Simulation summary

Formula & Space group & System & Functional & Remark & Result & experimental value \\
\hline
GeBi$_2$Te$_4$ & R$\bar{3}$m & Na atom occupying a Ge lattice site, 1 in 4 & PET-OMat-S (machine-learned potential) & doubtful: it includes the strain energy of another functional's geometry & substitutional energy -1.27 eV & - \\
KInO$_2$ & P6$_3$/mmc & - & PBEsol & - & heat of formation -1.64 eV per atom & - \\
BaMgBiF & P4/nmm & Ag substituting for Mg, 1 in 8 & SCAN+rVV10 & doubtful & total spin moment per cell 1 μB & - \\
YCuSi & P6$_3$/mmc & La atom occupying an Y lattice site, 1 in 8 & PET-OMAD-S (machine-learned potential) & - & substitutional energy 0.49 eV & - \\
Ba$_4$BiI$_5$ & Immm & neutral Ba vacancy (6-fold site), 30-atom cell & PBEsol & - & total spin moment per cell 2 μB; largest on-site spin moment 0.502 μB & - \\
ordered Ge$_{0.75}$Si$_{0.25}$ & Pmma & C atom occupying a Ge lattice site (site 1 of 3), 1 in 24 & optPBE-vdW & doubtful: it includes the strain energy of another functional's geometry & substitutional energy 2.15 eV & - \\
RuIr$_3$ & R$\bar{3}$m & (11$\bar{2}$0) surface, 8.1 Å film & PET-OMat-S (machine-learned potential) & - & surface energy γ 2.89 J m⁻² & - \\
InAlPSb & P1 & neutral Al vacancy (site 4 of 4), 32-atom cell & r²SCAN & - & mean radial shift ⟨Δr⟩ of the defect's first neighbours (negative if inward) -0.274 angstrom; largest atomic shift in the host crystal 1.286 angstrom & - \\
Li2O & Fm-3m & Cd substituting for Li, 3.85% Cd & revM11 & doubtful: the cells may differ in a second way, such as a distortion that only some of them made, so their differences needn't come from the stated change & computed widest gap in the density of states around E$_F$ 6.033 eV; computed HOMO-LUMO energy gap ΔE$_{HL}$ 6.033 eV & undoped Li2O (Fm-3m): band gap = 8.0 eV (single crystal) \\
Al2MoO6 & P42/mnm & (001) surface, 12.9 Å film & WC & - & EA 3.89 eV & - \\
CsBr3 & R-3m & (11-20) surface, 16.0 Å film & v2-sregTM & - & VBM depth below vacuum 6.39 eV & - \\
Rh$_3$Cu$_4$ & I4/mmm & (110) surface, 9.4 Å film & SCAN+rVV10 & - & density of states within about 0.2 eV of the Fermi energy 1.242 states/eV per atom & - \\